{"compound": "MgCN2", "space_group": "R-3m", "system": "at 8 GPa", "method": "r2SCAN", "volume change [%]": -6.763}